DFT results

We ran DFT-r2SCAN on Cu (fcc) sigma-9 (114)[1-10] symmetric tilt boundary containing P (1 solute atom per 1.08 nm²) (remark: not checked against measurements; the fracture surfaces are metastable) and found that its energy change on moving the solute from a substitutional site in bulk Cu to the free-surface site where cleavage leaves it is -0.98 eV.